{"compound": "cubic CoFe", "space_group": "Pm-3m", "method": "WC", "density of states within about 0.2 eV of the Fermi level [states/eV per atom]": 0.757, "spin polarisation near the Fermi level [%]": -64.03, "largest spin moment on one atom [μB]": 2.706, "lab value": "ordered moment 2.9 μB (for Fe)"}
{"compound": "tetragonal YPt₂Si₂", "space_group": "I4/mmm", "method": "PET-OMat-S (machine-learned potential)", "formation energy [eV/atom]": -1.04}
{"compound": "BiSeBr", "space_group": "Pnma", "system": "-0.8% uniaxial strain along [100]", "method": "PBE+D3(BJ)", "volume [Å³/atom]": 29.2}
{"compound": "monoclinic Sc₂GeSiO₇", "space_group": "Cm", "system": "+1.5% biaxial strain in the (001) plane", "method": "DFT (PBEsol)", "longest distance from Ge to its first shell of neighbours [Å]": 1.755, "strain normal to the (001) plane [%]": -1.551}